Simulation summary

Si, In_{Si}-In_{Si} pair, charge -1, spin 1/2, about D3d symmetry, nucleus: Si with 4 Si at 2.34 to 2.36 Å, 5.83 Å from the atom with the most spin, mean of 6 alike
functional: r2SCAN on HSE06 geometries
remark: the isotropic part lacks core polarization
isotropic ²⁹Si hyperfine coupling a: -14.7 MHz
axial ²⁹Si hyperfine coupling b (A∥ = a + 2b): -1.81 MHz

4H-SiC (P63mc), W on Si's site, 4H polytype, charge +1, spin 1/2, on the quasi-cubic site of Si, about Cs symmetry, nucleus: Si with 4 C at 1.87 to 1.90 Å, 3.14 Å from the atom with the most spin, mean of 2 alike
functional: DD-PBE0 on HSE06 geometries
remark: the isotropic part lacks core polarization
isotropic ²⁹Si hyperfine coupling a: -17.3 MHz
axial ²⁹Si hyperfine coupling b (A∥ = a + 2b): -1.36 MHz

beta-N4Si3, C_{Si}-O_{i} pair, charge -1, spin 1/2, about C1 symmetry, nucleus: Si with 4 N at 1.71 to 1.74 Å, 1.71 Å from the atom with the most spin
functional: r2SCAN on HSE06 geometries
remark: this charge is never the stable one; the isotropic part lacks core polarization
isotropic ²⁹Si hyperfine coupling a: 31.8 MHz
axial ²⁹Si hyperfine coupling b (A∥ = a + 2b): -1.28 MHz

alpha-quartz SiO2 (P3221), F on O's site next to interstitial H, charge -1, spin 1/2, about C1 symmetry, nucleus: Si with 1 H at 1.63 Å, 3 O at 1.67 to 1.71 Å, 1 F at 1.68 Å and 1 Si at 2.58 Å, 2.58 Å from the atom with the most spin
functional: r2SCAN on HSE06 geometries
remark: this charge is never the stable one; the isotropic part lacks core polarization
isotropic ²⁹Si hyperfine coupling a: 21.4 MHz
axial ²⁹Si hyperfine coupling b (A∥ = a + 2b): -9.12 MHz